Calculated properties

Formula & Case & Theory & Theoretical lowest direct bandgap [eV] & observed \\
\hline
rock-salt lithium fluoride & at 6 GPa & HSE06@PBE & 12.15 & LiF (Fm-3m) at ambient pressure: band gap 13.6 eV (direct, at zone centre) \\